DFT results

We ran EV93 on C4H10N2O4 (space group P212121) (-1.5% biaxial strain in the (001) plane, other dimensions held) and found that its average electron effective mass is 3.37 m_e.